KCuCl₂ in R3̄m, +2% biaxial strain in (0001), no Poisson relaxation | r2SCAN (remark: without LO-TO splitting) | highest-frequency Γ mode without LO–TO splitting 405 cm-1
LaTiIr2Ga in I-4m2 | vdW-DF-cx | DOS within ~0.2 eV of EF 0.820 states/eV per atom
Pt₃Au₂Cu in P3̄m1 | PBEsol | formation energy from the elements -0.03 eV per atom
TiMo₃S₄Te₄ in P3m1, uniaxial strain ∥ [112̄0]: -1% | r2SCAN+D3(BJ) | average transverse strain 0.281 %